First-principles data

gaseous Ni(acac), name: (acetylacetonato)nickel by ωB97M-V//ωB97X-D3(BJ) -> proportion of Ni 4s character in the extra electron's orbital in the optimised anion structure 61 %, excess-electron MO fraction outside the free atoms' occupied AO shells (optimized anion) 31 %, r_rms (added-electron orbital, anion at its optimized geometry) 2.5 Å